* CoNi4Si10 (space group C2/m), biaxially strained by +0.5% in the (001) plane: DFT-PBEsol longest center-to-vertex distance in the Ni coordination polyhedron 2.352 Å, out-of-plane strain ε_⊥ for the (001) orientation -0.525 %
* FePtNi2 (space group Pmmm), -0.8% biaxial strain in the (001) plane: DFT-PBEsol longest center-to-vertex distance in the Ni coordination polyhedron 2.810 Å, out-of-plane strain ε_⊥ for the (001) orientation 0.813 %
* Ni4GeSi3 (space group Amm2): DFT (r2SCAN) longest center-to-vertex distance in the Ni coordination polyhedron 2.970 Å
* FePtNi6 (space group Pmm2), biaxially strained by +2% in the (010) plane: DFT-PBEsol longest center-to-vertex distance in the Ni coordination polyhedron 2.599 Å, out-of-plane strain ε_⊥ for the (010) orientation -1.592 %
* MnNi2Ge2 (space group Cmcm): DFT-PBE longest center-to-vertex distance in the Ni coordination polyhedron 2.769 Å
* ordered NiCl1.5Br0.5 (space group C2/m), biaxially strained by +3% in the (001) plane: rev-vdW-DF2 longest center-to-vertex distance in the Ni coordination polyhedron 2.531 Å, out-of-plane strain ε_⊥ for the (001) orientation -2.119 %
* NiAl2 (space group C2/m), biaxially strained by -1.5% in the (001) plane: DFT-PBEsol longest center-to-vertex distance in the Ni coordination polyhedron 2.815 Å, out-of-plane strain ε_⊥ for the (001) orientation 1.334 %
* VPtNi (space group Pmmm): DFT-PBEsol longest center-to-vertex distance in the Ni coordination polyhedron 2.766 Å
* ZnFeNiO4 (space group Imma), biaxially strained by -0.5% in the (100) plane: DFT-PBE longest center-to-vertex distance in the Ni coordination polyhedron 2.085 Å, out-of-plane strain ε_⊥ for the (100) orientation 0.468 %
* CoNiGeSi (space group P21/m), biaxially strained by +2% in the (010) plane: DFT-PBEsol longest center-to-vertex distance in the Ni coordination polyhedron 2.810 Å, out-of-plane strain ε_⊥ for the (010) orientation -3.320 %
* δ-Ni5Ga3: DFT-PBEsol longest center-to-vertex distance in the Ni coordination polyhedron 2.624 Å
* FeNiBi2 (space group Cmmm), uniaxially strained by -2.4% along [100]: DFT-PBEsol longest center-to-vertex distance in the Ni coordination polyhedron 2.800 Å, mean ε_trans 0.885 %
* Co2Ni5 (space group Immm), uniaxially strained by -1% along [100]: DFT-PBEsol longest center-to-vertex distance in the Ni coordination polyhedron 2.458 Å, mean ε_trans 0.287 %
* MnFe2Ni (space group C2/m), biaxially strained by -1% in the (001) plane: DFT-PBEsol (remark: doubtful) longest center-to-vertex distance in the Ni coordination polyhedron 2.454 Å, out-of-plane strain ε_⊥ for the (001) orientation 0.716 %
* PdNi5Al6 (space group C2/m), biaxially strained by +1.5% in the (010) plane: DFT-PBEsol longest center-to-vertex distance in the Ni coordination polyhedron 2.544 Å, out-of-plane strain ε_⊥ for the (010) orientation -1.807 %
* Ti3NiSi4 (space group Pm), biaxially strained by +1.5% in the (001) plane: DFT-PBEsol longest center-to-vertex distance in the Ni coordination polyhedron 2.847 Å, out-of-plane strain ε_⊥ for the (001) orientation -2.631 %
* PtPd2NiSi4 (space group Pm), biaxially strained by +2% in the (010) plane: DFT-PBEsol longest center-to-vertex distance in the Ni coordination polyhedron 2.864 Å, out-of-plane strain ε_⊥ for the (010) orientation -2.873 %
* PtNi3GeSi3 (space group Pm), uniaxially strained by +1% along [100]: DFT (r2SCAN) longest center-to-vertex distance in the Ni coordination polyhedron 2.848 Å, mean ε_trans -0.312 %
* Ag2Cu3NiSn2 (space group Amm2), biaxially strained by +2% in the (001) plane: DFT-PBEsol longest center-to-vertex distance in the Ni coordination polyhedron 2.903 Å, out-of-plane strain ε_⊥ for the (001) orientation -2.560 %
* PtPdNi2Ge4 (space group Pm), biaxially strained by +1% in the (001) plane: DFT-PBEsol longest center-to-vertex distance in the Ni coordination polyhedron 2.520 Å, out-of-plane strain ε_⊥ for the (001) orientation -1.089 %
* MnFePdNi5 (space group Amm2), biaxially strained by +1.5% in the (001) plane: DFT-PBE longest center-to-vertex distance in the Ni coordination polyhedron 2.658 Å, out-of-plane strain ε_⊥ for the (001) orientation -1.706 %
* PtNiGeSi (space group Pmn21), biaxially strained by +1.6% in the (100) plane: DFT-PBE longest center-to-vertex distance in the Ni coordination polyhedron 2.998 Å, out-of-plane strain ε_⊥ for the (100) orientation -1.886 %
* IrNi5Cu2Al8 (space group Cmmm), -1.2% uniaxial strain along [100]: DFT-PBEsol longest center-to-vertex distance in the Ni coordination polyhedron 2.523 Å, mean ε_trans 0.497 %
* MnFe2Pd4Ni5 (space group Pmm2), biaxially strained by -2% in the (001) plane: DFT-PBEsol longest center-to-vertex distance in the Ni coordination polyhedron 2.698 Å, out-of-plane strain ε_⊥ for the (001) orientation 2.285 %